Q: What does r2SCAN+rVV10 give for Fm-3m LuS(100) on top of Pmc21 AlInN2(010) [wurtzite (10-10)] (remark: this method failed a lab check: work of separation)?
A: The work of separation is 2.19 J/m².

Task: estimate the r2SCAN+rVV10 with HSE06 band edges result for Fm-3m CaF2(111)/P21/m TiS3(10-1).
Answer: valence offset (film less substrate) -4.46 eV and conduction offset (film less substrate) 3.95 eV

Q: What does r2SCAN+rVV10 give for Fm-3m CsF(100) on P63mc InN(11-20)?
A: The work of separation is 0.868 J/m², the shortest distance across is 2.31 Å and the interface dipole is -3.20 eV.

Q: What does r2SCAN+rVV10 give for P63/mmc Ti(0001) on Fm-3m Li3Sb(110), fit 4?
A: The shortest distance across is 2.74 Å and the interface dipole is 1.25 eV.

Task: estimate the r2SCAN+rVV10 result for Fm-3m Cu(100) on top of Pnma GdAlO3(100).
Answer: shortest distance across 2.00 Å and interface dipole 0.719 eV

Task: estimate the r2SCAN+rVV10 result for P4/mmm Ba2Nb5O9(001) on top of F-43m AlSb(100), fit 2.
Answer: shortest distance across 1.78 Å and interface dipole -1.22 eV

Q: What does r2SCAN+rVV10 give for Fm-3m LiF(100) on Pnma SrHfO3(001), fit 2?
A: The work of separation is 0.550 J/m², the shortest distance across is 1.81 Å and the interface dipole is -1.43 eV.

Task: estimate the r2SCAN+rVV10 with HSE06 band edges result for Fm-3m NaBr(100)/Fm-3m RbI(100).
Answer: valence offset (film less substrate) -0.655 eV and conduction offset (film less substrate) 0.0768 eV

Q: What does r2SCAN+rVV10 give for Im-3m Nb(110) on top of Fm-3m NaCl(100)?
A: The shortest distance across is 2.80 Å and the interface dipole is 2.07 eV.

Q: What does r2SCAN+rVV10 with HSE06 band edges give for 1L SnO supported on As(01-12) (remark: this method failed a lab check: a barrier's change between two contacts, against spectra)?
A: The electron barrier is 2.06 eV and the hole barrier is 1.93 eV.

Task: estimate the r2SCAN result for MnTi3N4 (No. 139).
Answer: largest atomic moment 3.43 μB, magnetisation 0.00 T, size of the spin polarisation at Fermi level 0.00 % and lead of parallel spins over the best other order -25 meV per magnetic atom

Q: What does r2SCAN give for Al28Ta3O45 (P321)?
A: The volume is 8.8 Å³ per atom.

Q: What does r2SCAN+rVV10 give for Pm-3m SrZrO3(100) on Fd-3m C(100)?
A: The shortest distance across is 1.39 Å.

Q: What does r2SCAN+rVV10 give for Fm-3m CdF2(111) on top of R-3m KLuS2(0001)?
A: The work of separation is 0.440 J/m², the shortest distance across is 2.79 Å and the interface dipole is 2.47 eV.

Q: What does r2SCAN+rVV10 with HSE06 band edges give for I-42m Cu2ZnSiTe4(001) with a Fm-3m TiC(100) overlayer (remark: this method failed a lab check: a barrier's change between two metals on one substrate)?
A: The electron barrier is 0.658 eV and the hole barrier is 0.220 eV.

Q: What does r2SCAN+rVV10 give for P-3m1 MgCl2(0001) on top of Fm-3m Li2Te(111)?
A: The work of separation is 0.172 J/m², the shortest distance across is 3.11 Å and the interface dipole is -0.177 eV.